First-principles data

With HSE06, we obtain for substitutional Mg neighboring substitutional O in cubic diamond (carbon) (charge +1, spin 3/2, about Cs symmetry, nucleus: O with 2 C at 1.42 Å and 1 Mg at 1.72 Å, part of the defect, 2.09 Å from the atom with the most spin) (remark: the ground state is unsure) an isotropic ¹⁷O hyperfine constant A$_{iso}$ of -56.1 MHz, an anisotropic ¹⁷O hyperfine coupling constant b (A∥ = a + 2b) of -5.16 MHz, an eQV_zz/h at the ¹⁷O nucleus of -12.4 MHz, an asymmetry parameter of the electric-field-gradient (EFG) tensor of 0.58, an atomic spin population (Voronoi partitioning) of 0.101 electrons and a net s-electron spin within the atom's projector augmented-wave sphere of 0.018 electrons.
Calculations on an O atom (in Cl2MoO2; bonded to Mo, and to Si of the surface) of reacted MoO2Cl2 (turned into BrCl2MoO2 (with Br from the slab, on Si)) on Si(100)-(2×1), with one Br on each dimer atom (coverage 0.85 per nm²) with r2SCAN+rVV10 (remark: other products may be lower) yield a bond distance R(O–Mo) of 1.87 Å, a length of the O-Si bond to the substrate of 1.65 Å and a height along the surface normal, measured from the adsorbate-free slab's topmost heavy atom of -0.5 Å.
Calculations on the reaction H* + H* → H2(g) (recombinative desorption) at two bonded surface atoms (Al-H and Sb-H) on otherwise adsorbate-free AlSb(110) surface (1.61 nm² slab cell) with transition-state theory on HSE06-D3(BJ)//r2SCAN+rVV10 (remark: r2SCAN+rVV10 missed its lab check on barriers) yield a log10 of k in 1/s for the activated step at a temperature of 400 °C of 5.3, a log10 of k in 1/s for the activated step at a temperature of 550 °C of 6.7 and a log10 of k in 1/s for the activated step at a temperature of 700 °C of 7.7.
Calculations on an ordered monolayer of the phosphonic acid C6H7O3P (R-PO(OH)2 → RPO3* + H2, R = phenyl) on adsorbate-free Ag(111) surface (packing density 3.47 molecules/nm², 1 per supercell) with optB88-vdW on rev-vdW-DF2 geometries (remark: this kind of calculation missed its lab check; such changes were mostly too negative; noisy by about 0.05 eV) yield a work-function modification Δϕ due to the coating of 0.02 eV.
Calculations on As on Ga's site next to a vacancy of Ga in zinc-blende GaAs (space group F-43m) (charge 0, spin 1/2, about C1 symmetry, nucleus: Ga with 4 As at 2.43 to 2.52 Å, 2.43 Å from the atom with the most spin) with DD-PBE0 on HSE06 geometries (remark: probably depends on the cell's size) yield an atomic spin population (Voronoi partitioning) of 0.016 electrons.
With HSE06, we obtain for V_O–H complex near the a-Hf$_{0.5}$Zr$_{0.5}$O$_2$/a-SiO$_2$ interface (z = 0.3 Å into amorphous Hf$_{0.5}$Zr$_{0.5}$O$_2$, with z = 0 at interface 1) (remark: one site in one model; a metastable level; the passivant doesn't stay bonded at the defect; includes a wider rearrangement of the stack; this method missed its lab check) a Fermi level above the amorphous Hf$_{0.5}$Zr$_{0.5}$O$_2$ VBM at which charge states +3 and +2 have equal formation energy of 4.89 eV and a Fermi level above the amorphous Hf$_{0.5}$Zr$_{0.5}$O$_2$ VBM at which charge states +2 and +1 have equal formation energy of 0.28 eV.
With ωB97M-V//r2SCAN+rVV10, we obtain for the etch step (*O)3SiF + HF(g) + HF(g) → (*O)2SiF2 + *OH + HF(g) (HF breaking the Si-O back bond, with a second HF as the proton's relay) on silanol-terminated alpha-cristobalite SiO$_2$ (101) surface, 4.9 OH nm⁻², all single silanols (lateral cell area of 1.63 nm²) (remark: not checked against measurements) a combined adsorption energy of the two reactant molecules before reaction (negative = exothermic) of -1.14 eV, an E$_{rxn}$, isolated reactants to isolated products of 0.12 eV, an overall reaction energy at the most favorable site found, separated reactants to separated products of -0.42 eV and a reaction energy from the separated reactants to the adsorbed products, before desorption of -0.25 eV.
With rev-vdW-DF2, we obtain for outward migration of hydrogen at Pt(111) (hydrogen overlayer of 10.6 atoms/nm² (5 per cell), most loosely bound atom migrating from its most stable interstitial site in the top 2.15 Å to its most stable adsorption site, others left adsorbed) (remark: not checked against measurements) an overall activation energy (no ZPE) of 0.13 eV, a zero-point vibrational energy (ZPVE) correction to the barrier height of -0.01 eV and a frequency prefactor evaluated at 300 °C of 8.4e+12 s⁻¹.
With rev-vdW-DF2//r2SCAN+rVV10, we obtain for the ligand transfer F* + AlCl(CH3)2 → CH3* + AlFCl(CH3), which hands CH3 to a top Hf atom (originally bonded to 6 F; already with 2 CH3 in place of as many F) on (100)-oriented HfF$_4$ surface (lateral cell area of 1.52 nm²) (remark: r2SCAN+rVV10 missed its lab check on barriers; a lower path may exist; other bonds change too; the barrier may be largely the molecule's release from another site) a barrier for the reverse step, starting from the adsorbed products of 1.13 eV.
With r2SCAN+rVV10, we obtain for a single N adatom on the Ir(100) surface (remark: this method missed its lab check on barriers) an E$_d$ (hopping, easiest direction) of 0.218 eV.
With ωB97X-D3(BJ), we obtain for the TS of the addition reaction MoOCl$_4$(g) + HBr(g) → Mo(OH)BrCl$_4$(g) (on the singlet potential energy surface) an interatomic distance R(H-Br) of the cleaving bond of 1.70 Å, a Mayer bond order (MBO) of the H–Br bond being broken of 0.50, a forming Mo–Br bond length of 2.78 Å, a Mayer bond order of the forming Mo-Br bond of 0.67, a forming H–O bond length of 1.22 Å and a Mayer bond order of the forming H-O bond of 0.42.
Calculations on Re on Ta's site next to a vacancy of Ta in θ-TaN (space group P-6m2) (in the lowest form on its migration path) with PBEsol (remark: a rival form or path lies close; not checked against measurements) yield a lowest eigenvalue of the elastic dipole tensor (positive for lattice expansion) of -25.0 eV, a second-largest principal component of the elastic dipole tensor (positive if the defect expands the lattice) of -11.0 eV and a largest principal value of the elastic dipole tensor (positive for lattice expansion) of -7.6 eV.
With LAK on r2SCAN geometries, we obtain for a Ga atom (bonded to 4 O; 3.66 Å from the defect) at an O vacancy with one H 2.2 Å away (charge -1; as H on metal; the missing O was bonded to 3 Ga; the metals nearest to the vacant site are Ga at 1.6 Å, Ga at 1.6 Å, Ga at 2.5 Å, Ga at 3.2 Å and Ga at 3.3 Å) in amorphous In-Ga-Zn-O (In:Ga:Zn = 1:3:2) (remark: such values missed their lab check; a learned potential made the glass; metals trap two of the electrons, and in HSE06 such forms are almost never as stable as charge +1) a ⁷¹Ga QCC (C_Q) of 28.4 MHz.
Calculations on a surface Cu atom (bonded to 9 Cu, and to O of the adsorbate; 0.1 Å above the adsorbate-free surface's top heavy atom; one of 2 alike) beside the adsorbed product of the step OH* → O* + H* (earlier: OH is adsorbed alone) on bare Cu(111) slab (1.14 nm⁻² coverage) with r2SCAN on r2SCAN+rVV10 geometries (remark: the product may have lower forms) yield a ground-state QTAIM charge of Cu of 0.25 e and a Q$_{Bader}$ of Cu (final state, incl. core-hole charge) of 0.72 e.
Calculations on the (734) surface of W (tungsten) (space group Im$\bar{3}$m, No. 229) (stepped surface with (211) terraces, unreconstructed) with RPBE on rescaled PBEsol geometries (remark: not checked against measurements) yield a WF of 4.21 eV. Measurements on W (Im-3m) find a work function of 4.47 eV.
Calculations on the Zr(C$_2$H$_5$)F$_3$* → Zr(C$_2$H$_4$)F$_3$* + H* step on Al-terminated D0₂₃-ZrAl$_3$(110) with harmonic transition-state theory on optB88-vdW//rev-vdW-DF2 (remark: the same calculation in rev-vdW-DF2 missed its lab check on barriers; the barrier may be too low, as DFT didn't follow the whole path) yield a log10 k$_{fwd}$ (s⁻¹) at 200 °C of 7.9, a log10 k$_{fwd}$ (s⁻¹) at 300 °C of 8.8, a log10 k$_{fwd}$ (s⁻¹) at 400 °C of 9.4 and a log10 of the backward rate constant in site⁻¹ s⁻¹ at 300 °C and unit coverages of 8.5.
With ωB97M-V//ωB97X-D3(BJ), we obtain for the gas-phase dissociation As(OH)(OiPr)2 → As(OH)(OiPr) + OiPr (remark: not checked against measurements) a BDE(0 K) of 3.45 eV.
With r²SCAN, we obtain for a Hf-on-Al substitution neighboring H at an interstitial site in rhombohedral perovskite LAO (charge 0, C1 symmetry, local vibrational mode: the highest of 3 found about its light atoms, mainly a stretch of Hf-H) a H→D isotope shift of the defect's harmonic vibrational frequency of -466.7 cm-1 and a ratio of harmonic wavenumbers before and after replacing the H atom in the defect with deuterium of 1.400.
With HSE06, we obtain for O at an interstitial site in rock-salt lead(II) selenide (space group Fm$\bar{3}$m, No. 225) (remark: a further charge may be stable; a lower state may be missing; this method missed its lab check) an upper limit of the stable charge-state range of 0.00 e and a lower limit of the stable charge states of -2 e.
With r²SCAN, we obtain for Ga at an interstitial site in cubic scandia (at the lowest point of the migration energy curve) (remark: not checked against measurements) a lowest principal elastic dipole moment at charge +3 and E$_F$ = E$_v$ (positive sign: defect expands the lattice) of 8.9 eV, an elastic dipole P$_{mid}$ (intermediate eigenvalue, positive for outward expansion of the crystal), charge +3, E$_F$ = VBM of 8.9 eV and a P$_{max}$(q = +3, E$_F$ = E$_{VBM}$), largest eigenvalue of the elastic dipole tensor (positive = expansion) of 11.9 eV.
Calculations on an O atom (bonded to 1 Ga and 2 Zn; to 1 Ga and 3 Zn without the defect; 3.80 Å from the defect) at interstitial H (charge -1; as a hydroxyl; nearest metals Zn at 2.5 Å, Zn at 2.5 Å, In at 2.7 Å, Zn at 2.7 Å and Zn at 2.8 Å) in amorphous In-Ga-Zn oxide (In:Ga:Zn = 1:1:4) with r²SCAN (remark: not checked against measurements; a learned potential made the glass; metals trap two of the electrons, and in HSE06 such forms are almost never as stable as charge +1; includes a lasting rearrangement of the glass; without the cell's charged background, about 0.2 eV higher per unit of positive charge; with the core hole its sign may differ) yield an initial-state contribution to the O 1s binding energy shift from the average over O atoms in the defect-free film of -0.47 eV and an initial-state contribution to the O 1s binding energy shift, referenced to the same atom with no defect present of -0.74 eV.
Calculations on the gas-phase protolysis RhClF2 + HF → RhF3 + HCl with ωB97X-D3(BJ) yield a length of the new rhodium–fluorine bond in the first reaction product of 1.81 Å, a BO_Mayer(Rh–F) of the new bond in product 1 of 0.85, a net atomic charge of Rh in the first product by Hirshfeld partitioning of 0.75 e, a H–Cl internuclear separation for the new bond in the second-listed product of 1.28 Å and a Mayer bond index for the H-Cl bond formed in the second product of 0.99.
With transition-state theory on PBEsol, we obtain for a single Pt adatom on 1.5% biaxially tensile-strained Ti(0001) (remark: not checked against measurements) a surface-diffusion hop rate per path, lowest-barrier direction, 25 °C of 7.4e+07 s⁻¹, a surface-diffusion hop rate per path, lowest-barrier direction, 100 °C of 6e+08 s⁻¹, a surface-diffusion hop rate per path, lowest-barrier direction, 250 °C of 6.4e+09 s⁻¹ and a surface-diffusion hop rate per path, lowest-barrier direction, 400 °C of 2.4e+10 s⁻¹.
Calculations on an ordered monolayer of the phosphonic acid C10H6F17O3P (R-PO(OH)2 → RPO3* + H2, R = 1H,1H,2H,2H-perfluorodecyl) on bare NiAl(110) surface (packing density 2.89 molecules/nm², 1 per supercell) with r2SCAN+rVV10 on rev-vdW-DF2 geometries (remark: not checked against measurements) yield a SAM formation energy per molecule vs the unfunctionalized surface and gas-phase precursor (negative if exothermic) of -3.02 eV and a work function of the unfunctionalized surface of 4.88 eV.
Calculations on a surface O atom (bonded to Hf, and to Si of the adsorbate; accepting an H bond from O; 0.3 Å below the adsorbate-free surface's top heavy atom) beside the adsorbed product of the step O-H* + SiH2(NEt2)2 → O-SiH2(NEt2)* + HNEt2 on hydroxyl-terminated monoclinic HfO$_2$ ($\bar{1}$11) (terminal OH: 2.3 nm⁻², bridging OH: 2.3 nm⁻², H$_2$O: 2.3 nm⁻²) (0.76 nm⁻² coverage) with r2SCAN+rVV10 (remark: the product may have lower forms) yield a bond distance R(O–Hf) of 2.10 Å, an O–Si(ads) bond length of 1.61 Å and a hydrogen-bond distance to the H of the donor O–H group of 1.61 Å.
With ωB97M-V/SMD//B3LYP-D4 with no outer waters and a literature proton hydration energy, we obtain for the loss of H⁺ from the neutral complex [Sn(C$_3$H$_2$O$_4$)(OH)$_2$(H$_2$O)$_2$] to give [Sn(C$_3$H$_2$O$_4$)(OH)$_3$(H$_2$O)]⁻ in water (ligand, in any protonation state: malonate) (remark: this method missed its lab check; the method's mean absolute error on like measurements is 4.1 log units) an acid dissociation exponent at 25 °C of -1.4 and a standard Gibbs free energy of reaction at 25 °C of -8.2 kJ/mol.
With harmonic transition-state theory on r2SCAN+rVV10//rev-vdW-DF2, we obtain for the elementary step NH$_3$* ⟶ NH$_2$* + H* on a Rh(111) surface precovered with hexafluoroacetylacetonate at 1.3 nm⁻² (1.57 nm² cell, hfac: hexafluoroacetylacetonate) (remark: the same calculation in rev-vdW-DF2 missed its lab check on clean surfaces' barriers; the slab's lower magnetic state isn't used) a log10 k$_{fwd}$ (s⁻¹) at 200 °C of -4.1, a log10 k$_{fwd}$ (s⁻¹) at 300 °C of -1.1, a log10 k$_{fwd}$ (s⁻¹) at 400 °C of 1.0 and a log10 of the backward rate constant in site⁻¹ s⁻¹ at 300 °C and unit coverages of 1.3.
With r²SCAN, we obtain for Sr on Zr's site next to Ta on Zr's site in monoclinic ZrO2 (space group P21/c) (charge -1) (remark: such values missed their lab check) an initial-state O 1s core-level shift ΔE$_B$ with respect to the perfect crystal for the atom at 5.8 Å from the defect centre of -0.33 eV.
Calculations on the elementary step CH$_3$CH(CH$_3$)OH* ⟶ CH$_3$CH(CH$_2$)OH* + H* on a Ru(0001) surface precovered with hexafluoroacetylacetonate at 1.3 nm⁻² (1.59 nm² cell, hfac: hexafluoroacetylacetonate) with harmonic transition-state theory on RPBE//rev-vdW-DF2 (remark: any barrier to entering the layer is left out; may be too fast, as any rise to the separated fragments isn't counted) yield a log₁₀ of the reaction probability per gas-surface collision at 300 °C, without blocking by the layer of -10.0.
With r²SCAN, we obtain for chlorine interstitial at the 90° Shockley partial in Ge (germanium) (space group Fd$\bar{3}$m, No. 227) (Burgers vector 1/6⟨112⟩, line along ⟨110⟩, glide plane (111), core structure: glide set, with the single-period reconstruction, one defect per 16.1 Å of line) (remark: this method missed its lab check in Si; the clean core has a lower form, which was corrected for; the core shifts or is rebuilt, so it depends on the defects' spacing; may include the metastable core's own relaxation) a defect–dislocation interaction energy, attraction counted as positive, Fermi energy 0.02 eV above the valence band edge of 1.51 eV and a defect–dislocation interaction energy, attraction counted as positive, Fermi energy 0.25 eV above the valence band edge of 1.97 eV.
Calculations on the ligand transfer F* + BCl3 → Cl* + BFCl2, which hands Cl to the added Zr atom (originally bonded to 6 F) on β-ZrF$_4$(100) with one added ZrF$_4$ unit (lateral cell area of 1.54 nm²) with HSE06-D3(BJ)//r2SCAN+rVV10 (remark: r2SCAN+rVV10 missed its lab check on barriers) yield a barrier height measured from the adsorbed state of 0.07 eV, a transition-state energy relative to the separated reactants of -0.28 eV and a reverse barrier (from the adsorbed state) of 0.35 eV.
Calculations on an O atom (bonded to 2 In and 1 Ga; 3.19 Å from the defect) at an O vacancy with one H 3.4 Å away (charge -1; as H on metal; the missing O was bonded to 2 In, 1 Ga and 1 Zn; the metals nearest to the vacant site are In at 1.5 Å, In at 1.8 Å, In at 2.6 Å, In at 2.8 Å and Ga at 3.4 Å) in amorphous In-Ga-Zn-O (In:Ga:Zn = 2:3:1) with r²SCAN (remark: such values missed their lab check; a learned potential made the glass; metals trap two of the electrons, and in HSE06 such forms are almost never as stable as charge +1) yield an oxygen-17 quadrupolar coupling C_Q of 5.89 MHz and an EFG tensor asymmetry of 0.40.